Simulation summary

r²SCAN+rVV10 predicts that the band of the scissor of SiH2 bonded to N and O (one mode per cell) at the reacting site after the step O-SiMe3* + SiH2(NEt2)2 → O-SiH2(NEt2)* + SiMe3(NEt2) (earlier: SiMe3(NMe2) binds at O-H and loses NMe2 as HNMe2) on (101)-oriented alpha-cristobalite SiO2 with 4.9 Q3 Si-OH surface sites per nm² (A_cell = 1.6 nm²) (remark: not checked against measurements; the product may have lower forms) has an infrared intensity per cell for polarization perpendicular to the surface of 22 km/mol.

PBEsol gives the band of the bend of CH bonded to two C and Hf (mixed with the C-C stretch of CH bonded to two C and Hf; the 3rd highest in wavenumber of 6 such; 6 modes per cell) at the reacting site after the step Si-H* + Hf(MeCp)2Me(OMe) → Si-Hf(MeCp)2(OMe)* + CH4 on 2×1-reconstructed (100) face of silicon with one hydrogen atom chemisorbed on every dimer atom (A_cell = 1.2 nm²) (remark: not checked against measurements; the product may have lower forms; rough, from few k-points) an absolute IR intensity A per cell (E ∥ surface, both directions summed) of 32 km/mol.

PBEsol gives the band of the bend of OH bonded to Ga and In (the 2nd highest in wavenumber of 3 such; one mode per cell) at the reacting site before the step O-H* + AlMe3 → O-AlMe2* + CH4 on amorphous InGaZnO4 with 6.9 OH per nm² (1.2 nm² cell) (remark: not checked against measurements; one small patch, and a learned potential made the glass) an infrared intensity per cell for polarization perpendicular to the surface of 7.9 km/mol.

PBEsol predicts that the band of the bend of OH bonded to Ge (2 modes per cell) at the reacting site after the step O-H* + MoO2Cl2 → O-MoO2Cl* + HCl on dimerized Ge(100)-(2×1) slab with one Ge–OH and one Ge–H bond per dimer (all Ge–OH on the same side of the row) (A_cell = 1.3 nm²) (remark: not checked against measurements; the product may have lower forms) has an infrared intensity per cell for polarization perpendicular to the surface of 24 km/mol.

r²SCAN+rVV10 predicts that the band of the bend of OH bonded to Si (mixed with the antisymmetric Si-N stretch of NH bonded to two Si; Si-O stretch of OH bonded to Si; 9 modes per cell) on β-Si3N4(0001) with 6.0 OH and 6.0 NH per nm² (1.5 nm² cell) (remark: not checked against measurements) has an infrared intensity per cell for polarization perpendicular to the surface of 250 km/mol.

r²SCAN+rVV10 gives the band of the B-F stretch of F bonded to B (one mode per cell) at the reacting site before the step F* + BF2* → BF3 (earlier: BF3 dissociates at its bond to F) on bare Mo(110) (1.1 nm² cell) (remark: not checked against measurements) an infrared intensity per cell for polarization perpendicular to the surface of 85 km/mol.

PBEsol gives the band of the Ga-O stretch of OH bonded to Ga (mixed with the antisymmetric Ga-N stretch of NH bonded to three Ga; 6 modes per cell) on GaN(10-10), with one OH on each top Ga and one H on each top N (1.0 nm² cell) (remark: not checked against measurements) an infrared intensity per cell for polarization perpendicular to the surface of 110 km/mol.

r²SCAN+rVV10 gives the band of the rock of CH2 bonded to two C (mixed with the rock of CH3 bonded to C; the higher in wavenumber of 2 such; one mode per cell) at the reacting site after the step Ru(EtCp)2 → C14H17Ru* + H* (Ru(EtCp)2 dissociates at a C-H bond of an ethyl's CH3) on adsorbate-free Ir(111) (A_cell = 1.0 nm²) (remark: not checked against measurements; the product may have lower forms) an infrared intensity per cell for polarization perpendicular to the surface of 0.0 km/mol.

r²SCAN+rVV10 gives the band of the C-H stretch of CH3 bonded to N (mixed with the antisymmetric C-H stretch of CH3 bonded to N; the 2nd highest in wavenumber of 3 such; 5 modes per cell) at the reacting site after the step O-H* + Hf(NMe2)4 → O-Hf(NMe2)3* + HNMe2 on hydroxylated MgO(111), with 13.1 bridging OH per nm² (0.9 nm² cell) (remark: not checked against measurements; the product may have lower forms) an infrared intensity per cell for polarization perpendicular to the surface of 190 km/mol.

r²SCAN+rVV10 gives the band of the C-C stretch of CH bonded to two C and Hf (mixed with the bend of CH bonded to two C and Hf; the higher in wavenumber of 2 such; 4 modes per cell) at the reacting site after the step O-H* + HfCp2Cl2 → O-Hf(C5H5)2Cl* + HCl on hydroxylated monoclinic HfO2(-111), with 2.3 terminal OH and 2.3 bridging OH per nm² (1.3 nm² cell) (remark: not checked against measurements; the product may have lower forms) an infrared intensity per cell for polarization perpendicular to the surface of 0.5 km/mol.

r²SCAN+rVV10 gives the band of the symmetric C-H stretch of CH3 bonded to N (2 modes per cell) at the reacting site after the step SiMe2(NMe2)2 → SiMe2(NMe2)* + NMe2* on adsorbate-free (0001) surface of the α polymorph of Al2O3 (A_cell = 1.4 nm²) (remark: not checked against measurements; other bonds also changed, which the equation doesn't show; the product may have lower forms) an infrared intensity per cell for polarization perpendicular to the surface of 22 km/mol.

rev-vdW-DF2 gives the band of the antisymmetric deformation of CH3 bonded to Al (2 modes per cell) at the reacting site before the step AlMe2* → AlMe* + Me* (earlier: AlMe3 monomer dissociates at its bond to Me) on bare Ru(0001) (1.0 nm² cell) (remark: not checked against measurements; one Me had left the Al atom beforehand, which the equation doesn't show; other bonds also changed, which the equation doesn't show) an infrared intensity per cell for polarization perpendicular to the surface of 0.0 km/mol.